Computed values

compound; symmetry; method; result
V5MnRu4; P4/mmm; r2SCAN meta-GGA; "θ_CW -2400 K; magnon bandwidth 733 meV"
Fr2TlMo3F12; R-3m; r²SCAN+U; θ_CW -16 K
Ag₂MnCr₂S₆; C2/m, #12; r2SCAN meta-GGA; θ_CW 145 K
LiMoP₂O₇; P2₁, #4; r²SCAN+U; θ_CW 4.0 K
Ca₂LaRuO₆; Pc, #7; r2SCAN meta-GGA; θ_CW -88 K
breathing pyrochlore LiInCr₄O₈; -; r²SCAN+U; θ_CW -90 K
BaCu(SeO4)2; P-1; r²SCAN+U; θ_CW 1.5 K
VSiO3; C2/c; r²SCAN+U; θ_CW -689 K
SrAg2ScF8; P-1; r2SCAN meta-GGA; θ_CW 224 K
ZrTi₅Al₃; P6₃/mcm, #193; r2SCAN meta-GGA; θ_CW 26 K
Li₆OsO₆; R3̄, #148; r2SCAN meta-GGA; θ_CW 95 K
CuFe₂(P₂O₇)₂; P2₁/c, #14; r²SCAN+U; θ_CW -26 K
MgMnSe₂; R3m, #160; r2SCAN meta-GGA; θ_CW -394 K
GdYAg2Se4; Cmm2; r2SCAN meta-GGA; θ_CW -4.8 K
MoF5; C2/m; r²SCAN+U+rVV10; θ_CW -65 K
C₂₀H₁₈CoN₆O₁₀; P1̄, #2; r²SCAN+rVV10; θ_CW -0.098 K